DFT results

formula, symmetry, system, expt., theory, remark, result
KLiI2, Cmcm, -, -, PBEsol, -, mean electronic relative permittivity 3.217; long-wavelength refractive index (mean over directions) 1.794
rhombohedral Ba₂SrCaBi₂Br₂, "R3m, #160", -, -, PBEsol, -, mean electronic relative permittivity 6.314; long-wavelength refractive index (mean over directions) 2.513; birefringence (extraordinary less ordinary index) -0.163
tetragonal Ga₄AsP₂Sb, "I4̄, #82", -, -, PBEsol, doubtful, mean electronic relative permittivity 13.46; long-wavelength refractive index (mean over directions) 3.669
Ga2S2Te, I41md, -, -, PBEsol, -, mean electronic relative permittivity 6.819; long-wavelength refractive index (mean over directions) 2.611; birefringence (extraordinary less ordinary index) -0.093
Rb2SeCl4IBr, I4mm, +0.75% shear strain between [100] and [001], -, r2SCAN, -, mean electronic relative permittivity 3.837; long-wavelength refractive index (mean over directions) 1.959
Tl4H2SeSBr2, Pm, -, -, r2SCAN, -, mean electronic relative permittivity 5.831; long-wavelength refractive index (mean over directions) 2.415
LaAg2InO4, P-3m1, -, -, PBEsol, doubtful, mean electronic relative permittivity 5.508; long-wavelength refractive index (mean over directions) 2.347
LaTlSe2, R-3m, -, -, PBEsol, -, mean electronic relative permittivity 8.143; long-wavelength refractive index (mean over directions) 2.854; birefringence (extraordinary less ordinary index) 0.016
orthorhombic In₃GaAlP₅, "Imm2, #44", -, -, PBEsol, doubtful, mean electronic relative permittivity 10.49; mean lattice thermal conductivity at 300 K 29.35 W/(m K); mean lattice thermal conductivity at 300 K with a single isotope of each element 29.64 W/(m K); long-wavelength refractive index (mean over directions) 3.239
rhombohedral KNbO3, R3m, -, "KNbO3 (Amm2): electronic permittivity 4.69, refractive index 2.33 (at 633 nm); KNbO3 (orthorhombic, Amm2): size of the birefringence 0.1789 (single crystal, at 532 nm)", LDA, -, mean electronic relative permittivity 5.492; long-wavelength refractive index (mean over directions) 2.344; birefringence (extraordinary less ordinary index) -0.116
monoclinic CsRbIn₂Br₆, "Cm, #8", -, -, PBEsol, -, mean electronic relative permittivity 3.102; long-wavelength refractive index (mean over directions) 1.761
CdHfO3, R-3, -, -, r²SCAN+D3(BJ), -, mean electronic relative permittivity 4.290; long-wavelength refractive index (mean over directions) 2.071; birefringence (extraordinary less ordinary index) -0.082
hexagonal Zn₄InGaO₇, "P6₃/mmc, #194", "+3% uniaxial strain along [1-100], other dimensions held", -, r²SCAN+D3(BJ)-ATM, -, mean electronic relative permittivity 4.221; long-wavelength refractive index (mean over directions) 2.054
Li4Te3S, P1, -, -, r²SCAN+D3(BJ)-ATM, doubtful, mean electronic relative permittivity 9.370; long-wavelength refractive index (mean over directions) 3.061
tetragonal Na₂AgCl₃, "I4/mmm, #139", -, -, r2SCAN, -, mean electronic relative permittivity 3.041; long-wavelength refractive index (mean over directions) 1.744; birefringence (extraordinary less ordinary index) -0.043
orthorhombic Mg₂CdSe₃, "Cmc2₁, #36", -, -, PBEsol, -, mean electronic relative permittivity 5.439; long-wavelength refractive index (mean over directions) 2.332
rhombohedral SrPdH₆, "R3̄m, #166", -, -, LDA, -, mean electronic relative permittivity 5.575; long-wavelength refractive index (mean over directions) 2.361; birefringence (extraordinary less ordinary index) 0.083
hexagonal potassium diiodoaurate (KAuI₂), "P6₃/mmc, #194", -, -, PBEsol, -, mean electronic relative permittivity 2.817; long-wavelength refractive index (mean over directions) 1.678; birefringence (extraordinary less ordinary index) 0.400
monoclinic BaSrAuO₂I, "C2/m, #12", -, -, r²SCAN+D4, -, mean electronic relative permittivity 3.865; long-wavelength refractive index (mean over directions) 1.966
orthorhombic SrAlGaS₂Se₂, "Ama2, #40", -, -, r2SCAN, -, mean electronic relative permittivity 4.857; long-wavelength refractive index (mean over directions) 2.204
orthorhombic SrSbO₂Cl, "Cmcm, #63", -, -, GAM, -, mean electronic relative permittivity 3.766; long-wavelength refractive index (mean over directions) 1.941
rhombohedral NaPt₂Se₃, "R3̄m, #166", -, -, AK13, doubtful, mean electronic relative permittivity 8.662; long-wavelength refractive index (mean over directions) 2.943
LiCd2AlSe4, I-4, at 8 GPa, -, HLE16, -, mean electronic relative permittivity 4.671; long-wavelength refractive index (mean over directions) 2.161; birefringence (extraordinary less ordinary index) -0.033
tetragonal ZnBeSe₂, "I4̄2d, #122", -, -, r2SCAN, -, mean electronic relative permittivity 5.997; long-wavelength refractive index (mean over directions) 2.449; birefringence (extraordinary less ordinary index) -0.032